compound & system & functional & C$_Q$(⁷³Ge) [MHz] & asymmetry parameter η & spin-up minus spin-down electron count in the atom's Voronoi cell [electrons] & integrated s spin density inside the atomic PAW sphere [electrons] & l = 1 component of the spin population in the atom's PAW sphere [electrons] & atomic d spin population ρ$_d$ (PAW sphere) [electrons] \\
\hline
rutile GeO$_2$ & Sc substituting for Ge (Sc$_{\mathrm{Ge}}$), charge 0, spin 1/2, about Cs symmetry, nucleus: Ge with 6 O at 1.81 to 1.95 Å, 1.95 Å from the atom with the most spin & DFT-HSE06 & 25.4 & 0.38 & -0.008 & -0.003 & -0.007 & -0.002 \\